Calculated properties

Q: What does r2SCAN+rVV10 give for the reaction Ru(EtCp)2 → C14H17Ru* + H* (by C-H scission; Ru(EtCp)2 = bis(ethylcyclopentadienyl)ruthenium) at a full inhibitor layer of chlorotrimethylsilane (bound by SiMe3Cl → SiC3H8Cl* + ½ H2; 1.9 per nm²), less one molecule per cell, on bare ruthenium(0001) (in-plane cell area 1.57 nm²) (remark: an unconfirmed saddle; the inhibitors move aside, over an unknown barrier; the reference layer relaxed to a lower form)?
A: The Bader charge of the reacting Ru atom at the transition state is 0.09 e, the Bader charge of the reacting C atom at the transition state is -0.27 e and the Bader charge of the reacting H atom at the transition state is -0.02 e.